Simulation summary

crystal  method  shortest bond from adsorbate C to surface Ti [Å]  longest C-C bond length within the adsorbate [Å]
N/Ti-terminated TiN(100) with adsorbed CH₃CH₂CH₂CH₂  rev-vdW-DF2  2.21  1.53